Crystal, Symmetry, System, Theory, Remark, Result
MgTiCu4, P4/mmm, "neutral Ti-on-Cu antisite (9-fold site), 24-atom cell", DFT (r2SCAN), doubtful, net spin magnetic moment per cell 4.521 μ_B
GeSi6C, "R3m, rhombohedral", -, DFT (r2SCAN), -, a 3.712 angstrom; unit-cell edge length c 36.50 angstrom
GaAl2As3(10-10) surface, "P63mc, hexagonal", 10.4 Å film, DFT-PBEsol, -, surface energy γ 0.68 J/m^2
In6PAs5, R3, "neutral As vacancy (site 1 of 3), 24-atom cell", hybrid DFT (HSE06), -, calculated largest Eg near the Fermi energy 0.393 eV; calculated energy gap between occupied and unoccupied states 0.000 eV
YPtSi2, P21/m, "neutral Pt-on-Si antisite (3-fold site), 32-atom cell, from the pure elements", DFT (r2SCAN), -, formation enthalpy -0.95 eV
PdNi3GeSi3, "R3, rhombohedral", "point defect Pd_Ni⁰, 32-atom cell", r2SCAN-L, "doubtful: the average over energy may be far from the value at the Fermi level itself, and can even change the other way", mean density of states in a window of roughly ±0.4 eV centred on EF 0.393 states/eV per atom
Mg4ScZn5, "P4/mmm, tetragonal", -, DFT-PBEsol, -, calculated band-gap energy 0.00 eV
double perovskite strontium aluminum tantalate, "Fm-3m, cubic", -, vdW-DF, -, calculated largest Eg near the Fermi energy 3.597 eV; calculated energy gap between occupied and unoccupied states 3.597 eV
Mg4IrRhGe2, P-6m2, -, hybrid DFT (HSE06), -, mean density of states in a window of roughly ±0.2 eV centred on EF 0.243 states/eV per atom
UIr2Ge2(100) surface, "P4/nmm, tetragonal", 8.3 Å film, vdW-DF2, not the ground state; doubtful: it includes the strain energy of another functional's geometry, surface energy γ 0.54 J/m^2
AuSn3Sb, P21/c, -, WC, -, mean density of states in a window of roughly ±0.4 eV centred on EF 0.432 states/eV per atom
HfCoAl5, P4/mmm, "neutral Al vacancy (11-fold site), 28-atom cell, from the pure elements", DFT (LDA), -, formation enthalpy 2.02 eV
Ba3Sr, "Cmcm, orthorhombic", -, DFT-PBEsol, -, formation energy 0.00 eV atom⁻¹
TaNb3S8, "Immm, orthorhombic", -, DFT (LDA), -, calculated band-gap energy 0.00 eV
Pt2STe3, -, isolated sheet, DFT (r2SCAN), -, electron affinity χ 4.34 eV
ZrNiGe, "Pnma, orthorhombic", -, DFT-PBEsol, -, calculated band-gap energy 0.00 eV